Computed values

Crystal & Space group & Case & Functional & CBM depth below vacuum [eV] & experiment \\
\hline
stannite Cu2CdSiTe4(110) surface & I-42m, tetragonal & terminated by CdSiTe2 over Te, from the bulk band edges & r2SCAN+rVV10 & 4.25 & - \\
MgMnGa4Se8 (magnesium manganese gallium selenide) & P-4, tetragonal & (102) slab, terminated by MgGa2Se3 over Se, from the bulk band edges & DFT-HSE06 & 3.75 & - \\
Zn5TeSe4 & I-4m2 & (1110) surface, ending in Zn5TeSe4 over Zn5TeSe4, from the bulk band edges & DFT-r2SCAN & 4.06 & - \\
Zn3BeTe4 (zinc beryllium telluride) & I-42m, tetragonal & (001) slab, terminated by a half layer of Zn over 2 Te, from the bulk band edges & r2SCAN+rVV10 & 2.83 & - \\
C2H5CuINS(11-20) surface & P31c, trigonal & terminated by Cu over Cu and I, from the bulk band edges & DFT-HSE06 & 3.43 & - \\
Ba2CoO4 & Pnma & (101) surface, ending in 2 O over Ba, from the bulk band edges & r2SCAN+U & 2.86 & - \\
MgZr2O5 (magnesium zirconium oxide) & Cmcm, orthorhombic & (100) slab, terminated by MgZr2O5 over MgZr2O5, from the bulk band edges & DFT-HSE06 & 1.21 & - \\
cubic SrHfO3(210) surface & - & terminated by SrO over HfO2, from the bulk band edges & DFT-r2SCAN & 0.03 & - \\
Cu2InAlS4 (copper indium aluminum sulfide) & I-4, tetragonal & (102) slab, terminated by S over Cu2InAlS3, from the bulk band edges & DFT-HSE06 & 4.10 & - \\
Ca2CrHfO6 & P21/c & (10-1) surface, ending in O over O and O, from the bulk band edges & DFT-HSE06 & 4.42 & - \\
BaTeS3(011) surface & Pnma, orthorhombic & terminated by S over Ba, from the bulk band edges & r2SCAN+rVV10 & 2.85 & - \\
K4(H6TeO6)(P4O12)·2H2O(11-1) surface & C2/c, monoclinic & terminated by H (out of HOP) over O (out of KH2O), O (out of TeO2), KH2 (out of KH2O), 2 O (out of HO3), OP (out of HOP), a half layer of H, H, K (out of KHO) and O, from the bulk band edges & DFT-r2SCAN & 2.53 & - \\
lisiguangite (BiCuPtS3) & - & (010) slab, terminated by BiCuPtS3 over BiCuPtS3, from the bulk band edges & DFT-HSE06 & 4.41 & - \\
Mn2AlCr3Se8 & R-3m & (01-12) surface, ending in half a plane of Mn over 2 Se and 2 Cr, from the bulk band edges & DFT-HSE06 & 4.89 & - \\
ZnB4O7(010) surface & Cmcm, orthorhombic & terminated by O over 2 B (out of B2O4), Zn, 4 O (out of B2O4) and 2 O, from the bulk band edges & DFT-r2SCAN & 0.43 & - \\
LiInP2O7(100) surface & P21, monoclinic & terminated by O over O, from the bulk band edges & DFT-HSE06 & 2.59 & - \\
A-site-ordered perovskite LaCu3Fe4O12(100) surface & - & terminated by a half layer of Fe over 2 O, from the bulk band edges & DFT-HSE06 & 5.12 & - \\
K3GdAs2S8(110) surface & C2/c, monoclinic & terminated by K over As, from the bulk band edges & DFT-HSE06 & 3.43 & - \\
TiFeRhAl & F-43m & (111) surface, ending in Fe over Al, from the bulk band edges & DFT-r2SCAN & 3.66 & - \\
Ba3Al4O9 (barium aluminum oxide) & P-1, triclinic & (100) slab, terminated by BaO over Ba, from the bulk band edges & DFT-HSE06 & 0.22 & - \\
AuAsO4 & C2/c & (021) surface, ending in O over half a plane of Au and As, from the bulk band edges & DFT-HSE06 & 5.37 & - \\
NbVF6 (niobium vanadium fluoride) & P-1, triclinic & (101) slab, terminated by a half layer of F over F, from the bulk band edges & r2SCAN+U & 4.18 & - \\
SrAl2SiO3N2 & P212121 & (010) surface, ending in N (out of AlN) over Al (out of AlN), Sr, O, AlON, SiO, SiO, AlON, O, Sr, AlN, AlN and Sr, from the bulk band edges & DFT-HSE06 & 1.12 & - \\
BN(0001) surface & P63/mmc, hexagonal & terminated by BN over BN, from the bulk band edges & DFT-HSE06 & 1.43 & BN (cubic, F-43m): electron affinity = -0.3 eV \\
Ba2PtHfO6 (barium platinum hafnium oxide) & Fm-3m, cubic & (100) slab, terminated by PtHfO4 over Ba2O2, from the bulk band edges & DFT-r2SCAN & 3.63 & - \\
tetragonal AgInS2(110) surface & - & terminated by AgInS2 over AgInS2, from the bulk band edges & DFT-HSE06 & 4.90 & - \\
Mg2NiTa2O8 & C2/c & (100) surface, ending in half a plane of Ni over O, from the bulk band edges & DFT-HSE06 & 1.88 & - \\
tetragonal SrZrO3(110) surface & I4/mcm, tetragonal & terminated by Sr2O2 over O, from the bulk band edges & DFT-HSE06 & 0.08 & - \\
Tl2Zr3OF12 & R-3m & (01-12) surface, ending in 2 F over Zr, F, TlF2 and 3 F, from the bulk band edges & DFT-HSE06 & 3.03 & - \\
swedenborgite (NaBe4SbO7) & - & (10-10) slab, terminated by a half layer of O over NaBeSbO, from the bulk band edges & DFT-r2SCAN & 2.80 & - \\
SrCa3IrO6 (strontium calcium iridium oxide) & C2, monoclinic & (110) slab, terminated by Sr over O, from the bulk band edges & DFT-HSE06 & 2.13 & - \\
Mg3CdO4 & Pmn21 & (010) surface, ending in MgCdO over O, from the bulk band edges & DFT-r2SCAN & 3.31 & - \\